Calculated properties

Compound, Space group, Theory, Remark, ΔEf [eV atom⁻¹], measured
ordered Cd0.75Zn0.25S, No. 115, BLYP, -, -0.76, -
K5 Na1 O2 S1, No. 8, DFT (PBEsol), -, -1.05, -
ordered HfS0.5Se1.25Te0.25, No. 156, r²SCAN+D3(BJ), -, -1.56, -
AlPbTe3, P-31m, rVV10, -, -0.12, -
CdGa2O4, P-42m, r²SCAN+D4, -, -1.78, CdGa2O4 (Fd-3m): formation enthalpy = -324.1 kcal/mol (298 K)
Au1 Hf3 Sn1 Zr3, No. 146, hybrid DFT (HSE06), -, -0.32, -
ordered Mg0.2Cd0.8Te, No. 119, DFT (PBEsol), -, -0.46, -
C1 In3 N3 Si1, No. 6, r²SCAN+D4, doubtful: it includes the strain energy of another functional's geometry, -0.23, -
Sn3Ge, Fm-3m, DFT (PBEsol), -, 0.09, -
GaAl2N3, Imm2, r²SCAN+SOC, -, -1.29, -
Sn2Ge5Si, P3m1, MS2, doubtful: it includes the strain energy of another functional's geometry, 0.09, -
In2 N4 Sc1 Y1, No. 10, PET-OMAD-S (machine-learned potential), -, -0.89, -